Calculated properties

Ru$_{2}$SrSe$_{6}$ (P-31m, no. 162); PBEsol+DMFT; largest lasting moment of a d shell in the paramagnet 0.071 μB; largest instantaneous moment of a d shell 1.401 μB; mass enhancement of the quasiparticles 1.125